DFT results

RPBE ΔSCF on r2SCAN+rVV10 geometries gives a C atom (bonded to 3 C and Ga; one of 3 alike) of gaseous tris(tert-butyl)gallium (Ga(tBu)3) (isolated molecule) (remark: its lab check passed, but lacked some of these elements) a core-level C 1s binding energy (from the vacuum level, calibrated to one measured line) of 289.47 eV and a core-level C 1s binding-energy shift (relative to C bonded to 4 H in gaseous CH4) of -1.37 eV. PBEsol ΔSCF on r2SCAN+rVV10 geometries predicts that a C atom (bonded to 3 H and Si; C-Si 1.85 Å) of intact adsorbed SiMe2(NMe2)2 on bare (0001) surface of α-Al2O3 (surface coverage 0.73 nm⁻²) (remark: its lab check passed, but had no case like this; at best metastable, as a reacted form is lower) has a core-level C 1s binding energy (from the vacuum level of the adsorbate-free surface, calibrated to one measured line) of 289.65 eV. PBEsol ΔSCF on r2SCAN+rVV10 geometries predicts that a C atom (in C7H6O; bonded to H and 2 C; one of 5 alike) of reacted benzaldehyde (inserted into a surface Si-O bond) on dehydrated amorphous SiO2 with strained, exposed Si sites and 1.4 free OH/nm² (surface coverage 0.69 nm⁻²) (remark: its lab check passed, but had no case like this; one small patch, and a learned potential made the glass; the surface is metastable, as it has a lower form; other products may be lower) has a core-level C 1s binding energy (from the vacuum level of the adsorbate-free surface, calibrated to one measured line) of 289.81 eV. PBEsol ΔSCF on r2SCAN+rVV10 geometries gives a C atom (in CH3; bonded to 3 H, and to In of the surface) of reacted ZnMe2 (split into CH3Zn (on O) and CH3 (on In)) on pristine am-InGaZnO4 surface (surface coverage 0.86 nm⁻²) (remark: its lab check passed, but had no case like this; one small patch, and a learned potential made the glass; other products may be lower) a core-level C 1s binding energy (from the vacuum level of the adsorbate-free surface, calibrated to one measured line) of 289.68 eV. HSE06 ΔSCF on r2SCAN+rVV10 geometries gives a C atom (in C6H18N3Sn; bonded to 3 H and N; C-N 1.48 Å; one of 5 alike) of the adsorbed product of the step O-H* + Sn(NMe2)4 → O-Sn(NMe2)3* + HNMe2 on hydroxylated (001) surface of monoclinic HfO2 with 7.6 bridging OH groups per nm² (surface coverage 0.95 nm⁻²) (remark: its lab check passed, but had no case like this; the product may have lower forms) a core-level C 1s binding energy (from the vacuum level of the adsorbate-free surface, calibrated to one measured line) of 290.20 eV. r2SCAN ΔSCF on r2SCAN+rVV10 geometries predicts that a C atom (in C6H13S; bonded to 2 H and 2 C; C-C 1.52 Å; one of 3 alike) of reacted HexSH (split into C6H13S (on W) and H (on W)) on bare (110)-oriented tungsten surface (surface coverage 0.88 nm⁻²) (remark: its lab check passed, but had no case like this; other products may be lower) has a core-level C 1s binding energy (from the Fermi level, calibrated to one measured line) of 284.53 eV. PBEsol ΔSCF on r2SCAN geometries predicts that a C atom (bonded to 6 Ti at 2.02 to 2.21 Å; 3.0 Å from the defect's centre; 1.9 Å into the electrode from the electrode's outer plane) at interstitial O (4.1 Å into the electrode from the electrode's outer plane) in a stack of m-phase HfO2(001) contacted on both sides by Ti3AlC(001) (remark: atoms' shifts narrowly missed their lab check; one small model of the interface; the stack's own moments are left out) has a core-level C 1s binding energy (from the Fermi level, calibrated to one measured line) of 282.46 eV, a core-level C 1s binding-energy shift (relative to the mean line inside the electrode without the defect) of 0.12 eV, an initial-state part of the C 1s shift (relative to the mean line inside the electrode without the defect) of 0.15 eV and a final-state (screening) part of the C 1s shift (relative to the mean line inside the electrode without the defect) of -0.03 eV. HSE06 ΔSCF on r2SCAN+rVV10 geometries predicts that a C atom (in C2H3O2, which has no bond to the surface; bonded to 3 H and C) of reacted acetic acid (split into C2H3O2 (with no bond to the surface) and H (on N)) on AlN(0001) surface with 3/4 of the topmost Al atoms terminated by NH2 and the remaining 1/4 by NH3 (surface coverage 1.00 nm⁻²) (remark: its lab check passed, but had no case like this; the slab has an unscreened polarization field; the slab's own field lowers the top's lines by roughly 0.55 eV against the substrate's; other products may be lower) has a core-level C 1s binding energy (from the vacuum level of the adsorbate-free surface, calibrated to one measured line) of 288.78 eV.